Simulation summary

non-crystalline InGaZnO4, O atom (neighbours Ga at 1.88 Å (which has 4 O), Zn at 2.04 Å (4 O), In at 2.11 Å (5 O), Zn at 2.37 Å (4 O); 2.05 Å from the defect) at an O vacancy (charge +2; the missing O was bonded to 2 In and 2 Zn; nearest metals Zn at 2.1 Å, In at 2.3 Å, In at 2.4 Å, Zn at 2.6 Å and Ga at 3.2 Å), 1 eV broadening, energy scale calibrated to ZnO's measured peak / r2SCAN with a full core hole (remark: such values missed their lab check; a learned potential made the glass) / onset of the O K-edge absorption (where the cross-section reaches 0.25 Mb) 531.97 eV / centroid of the O K-edge absorption (over 528 to 548 eV) 538.35 eV / peak energy of the O K-edge absorption (1st of 2 peaks) 534.0 eV / peak energy of the O K-edge absorption (2nd of 2 peaks) 538.1 eV